Computed values

r2SCAN+U gives CoNpF6 (C2/m) a spacing between the uppermost valence band and the next one of like spin of 0.00 eV. r2SCAN gives Sn<sub>2</sub>PtSrSi (I4mm) an imaginary dielectric function ε<sub>2</sub> (interband only) at 0.5 eV of 51, an imaginary dielectric function ε<sub>2</sub> (interband only) at 0.75 eV of 43, an imaginary dielectric function ε<sub>2</sub> (interband only) at 1 eV of 39, an imaginary dielectric function ε<sub>2</sub> (interband only) at 1.25 eV of 26, an imaginary dielectric function ε<sub>2</sub> (interband only) at 1.5 eV of 17 and an imaginary dielectric function ε<sub>2</sub> (interband only) at 2 eV of 18. r2SCAN+rVV10 gives C34H28CaN2O8P2 (C2) a bulk modulus B<sub>0</sub> of 15 GPa. HSE06 predicts that Cd6FeO8 (I4/mmm) has a computed smallest direct gap of 1.37 eV. r2SCAN+U+rVV10 shifted to the HSE06 gap predicts that WRbOBr<sub>4</sub> (C2/m) has a computed excess of the optical onset over the energy gap of 0.38 eV, a direct absorption onset at α = 10 μm⁻¹ of 2.25 eV, an optical absorption coefficient for vertical transitions at a wavelength of 589 nm of 6.6 per μm and an ideal solar cell efficiency η (thickness L = 0.5 μm, direct absorption) of 24.2 %. r2SCAN predicts that Al<sub>5</sub>AgPtSr (Imm2) has an unscreened Drude plasma frequency ħω_p of 5.16 eV, a smallest principal Drude plasma energy ħω_p of 4.80 eV, a ħω of the lowest plasmon of 14.18 eV, a solar absorptance α<sub>s</sub> (opaque) of 39 %, a luminous transmittance T<sub>lum</sub> for a 10 nm thin film of 19 % and a spectral width of the hyperbolic regime of 0.00 eV. r2SCAN predicts that CdHPO<sub>3</sub> (R-3) has a B/G of 2.80, a v<sub>l</sub> of 4.81 km/s, a shear sound velocity of 2.37 km/s, a mean sound velocity v<sub>m</sub> of 2.66 km/s, a Debye characteristic temperature of 342 K and a minimum lattice thermal conductivity of 0.99 W/(m K). r2SCAN gives NiSc (Pnma) an imaginary dielectric function ε<sub>2</sub> (interband only) at 3 eV of 14 and an imaginary dielectric function ε<sub>2</sub> (interband only) at 5 eV of 6.7. r2SCAN+rVV10 predicts that coccinite (HgI<sub>2</sub>) has an energy separation between the two highest valence bands of 0.00 eV. r2SCAN predicts that AlMgNaH<sub>6</sub> (P4<sub>2</sub>nm) has a heat of formation of -0.19 eV atom⁻¹. r2SCAN gives Ru<sub>3</sub>WV<sub>4</sub> (Pmmm) a real part of the dielectric function at 633 nm of 3.9 and an imaginary part of the dielectric constant at a wavelength of 633 nm of 36. r2SCAN+U shifted to the HSE06 gap predicts that CrLuF<sub>6</sub> (Fm-3m) has a refractive index in the long-wavelength limit of 1.44, a high-frequency dielectric constant of 2.09, a refractive index n (λ = 589 nm) of 1.45, a ν<sub>d</sub> of 71, a direct absorption onset at α = 1 μm⁻¹ of 6.96 eV and a computed excess of the optical onset over the energy gap of 0.91 eV. HSE06 gives C<sub>4</sub>H<sub>11</sub>BBrF<sub>4</sub>N (P2<sub>1</sub>/m) a computed smallest direct gap of 6.70 eV and a computed E<sub>g</sub>^SOC of 6.64 eV. r2SCAN gives ZnVTi<sub>4</sub> (C2/m) a magnetic moment of 0.00 Bohr magnetons per atom. r2SCAN+rVV10 predicts that C<sub>16</sub>H<sub>14</sub>CoN<sub>4</sub>O<sub>2</sub>S<sub>2</sub> (P-1) has a rigidity modulus of 5.7 GPa, a Young's modulus E of 15.0 GPa, a transverse contraction ratio of 0.32, a crystallographic density D<sub>x</sub> of 1.66 g cm⁻³, a B of 11.5 GPa and an elastic anisotropy (universal index) of 4.9. r2SCAN gives K<sub>2</sub>PoO<sub>6</sub>H<sub>6</sub> (R-3) a computed smallest direct gap of 3.77 eV and a computed E<sub>g</sub>^SOC of 2.73 eV. r2SCAN+rVV10 predicts that MgCaK<sub>2</sub>Br<sub>6</sub> (P2<sub>1</sub>/c) has an effective mass of holes at 27° to the bc-plane normal of 6.6 m₀, a m<sub>h</sub>* at 8° from [10−1] of 8.5 m₀ and a hole effective mass along the b axis of 11 m₀. r2SCAN predicts that In<sub>6</sub>Au<sub>4</sub>Rb (P-6m2) has a volume-normalized absorption cross section of a small nanosphere in water (400–700 nm) of 14 μm²/μm³ and a volume-normalized absorption cross section of a small nanosphere in water (700–1350 nm) of 2.5 μm²/μm³. r2SCAN gives Hg<sub>2</sub>AgPd<sub>3</sub> (Cmmm) an atomic volume of 17.0 A^3/atom. r2SCAN+rVV10 predicts that Pu<sub>3</sub>TeBr<sub>7</sub> (P3m1) has a conduction-band effective mass parallel to the ab plane of 18 m₀ and an electron effective mass along the c axis of 46 m₀. r2SCAN gives Rb8Tl11 (R-3c) a total spin magnetic moment with spin-orbit coupling of 0.01 μB per formula unit. r2SCAN predicts that ZnPd<sub>3</sub>Ca<sub>2</sub>Ge<sub>4</sub> (P-4m2) has a Zn NQCC (absolute value) of 2.06 MHz and a highest-frequency Zn NQR line of 0.617 MHz. r2SCAN gives Cu<sub>4</sub>Pt<sub>2</sub>Sr<sub>3</sub> (C2/m) an ω<sub>p</sub> of 3.90 eV, a √⟨v_F²⟩ of 6.51 ×10⁵ m/s, a ρλ of 21.9 ×10⁻¹⁶ Ω m², a minimum unscreened plasma frequency of 3.17 eV, a maximum plasma frequency of 4.63 eV and a figure of merit ρλ along the optimal transport axis of 15.6 ×10⁻¹⁶ Ω m². HSE06 gives C6H18SSi2 (C2/c) a computed band gap of 5.87 eV.